- low-density non-crystalline InGaZnO4 (mass density 5.24 g/cm³), Ga atom (neighbours O at 1.86, 1.88 and 1.88 Å; H at 1.57 Å; nearest metal Zn at 2.96 Å; 1.57 Å from the defect) at an O vacancy holding one H (charge 0; as H on metal; the missing O was bonded to 2 Ga and 2 Zn; nearest metals Ga at 1.7 Å, Zn at 2.5 Å, Ga at 2.9 Å, In at 3.3 Å and Zn at 3.5 Å): LAK on r2SCAN geometries (remark: not checked against measurements; a learned potential made the glass; the isotropic part lacks core polarization; this form is never the stable one in HSE06) isotropic ⁶⁹Ga hyperfine coupling 65.1 MHz, principal ⁶⁹Ga hyperfine value (smallest in size) 61.4 MHz, principal ⁶⁹Ga hyperfine value (middle in size) 61.6 MHz, principal ⁶⁹Ga hyperfine value (largest in size) 72.3 MHz